Computed values

| crystal | symmetry | system | functional | cleavage energy Ecl [J/m²] |
|---|---|---|---|---|
| BiSbTe3 | P2/m | sheet, 2 layers | PBE+D3(BJ) | 0.45 |
| In2SeS | R3m | two-dimensional crystal, N = 2 layers | BLYP+D3(BJ) | 0.58 |